Calculated properties

LDA on r2SCAN+rVV10 geometries predicts that a short-circuited TiC(111)/Ga0.67Sc0.33N(0001)/TiC(111) capacitor with a wurtzite film and C-terminated electrodes (single-domain film of 8 cation layers, zigzag-chain ordering of the minority cation, NaCl-type TiC coherently strained to the film) (remark: the same calculation in r2SCAN+rVV10 missed its lab check; the electrode is strained by up to 6.3%; an electrode reconstructed; an interface reacted; includes any change in the interface's bonding) has a change in the electron barrier on polarization switching (pointing away from the electrode minus toward it) of -0.11 eV.

PBEsol on r2SCAN+rVV10 geometries predicts that a Pca2_1 Hf0.5Zr0.5O2(001) ferroelectric capacitor with Si-terminated CoSi2(001) electrodes under short-circuit boundary conditions (8 cation planes thick, ordered alloy, fluorite-type CoSi2 strained to fit the film, abrupt single-domain model, polarization counted from cubic fluorite, with 1/2 O removed and 1/2 F added for each outermost cation at its top interface, at the bottom electrode) (remark: the same calculation in r2SCAN+rVV10 missed its lab check; the electrode is strained by up to 5.1%; includes any change in the interface's bonding) has a change in the electron barrier on polarization switching (pointing away from the electrode minus toward it) of 0.07 eV.

PBEsol with a finer k-mesh on r2SCAN+rVV10 geometries gives an orthorhombic (Pca2_1) Hf0.5Zr0.5O2(001) ferroelectric capacitor with Ti-terminated TiN(111) electrodes at zero bias (8 cation planes thick, ordered alloy, rock-salt TiN strained to fit the film, abrupt single-domain model, polarization counted from cubic fluorite, with 1/2 O added and 1/2 H added for each outermost cation at its top interface, at the bottom electrode) (remark: the same calculation in r2SCAN+rVV10 missed its lab check; includes any change in the interface's bonding) a change in the electron barrier on polarization switching (pointing away from the electrode minus toward it) of 0.49 eV.

PBEsol with a finer k-mesh on r2SCAN+rVV10 geometries gives a shorted capacitor of wurtzite Al0.67Sc0.33N (0001) between Ti-ended TiN(111) electrodes (8 cation planes thick, ordered alloy with zigzag chains of the rarer cation, rock-salt TiN strained to fit the film, abrupt single-domain model, with 1/3 N removed and 1/3 O added for each outermost cation at its top interface, at the top electrode) (remark: the same calculation in r2SCAN+rVV10 missed its lab check; the electrode is strained by up to 5.6%; a band edge may be pinned at the Fermi level; includes any change in the interface's bonding) a change in the electron barrier on polarization switching (pointing away from the electrode minus toward it) of -0.40 eV.